- hexagonal CsC8 (caesium graphite) [#180]: r²SCAN mean Cs Bader volume 46.8 Å3, mean C Bader volume 10.0 Å3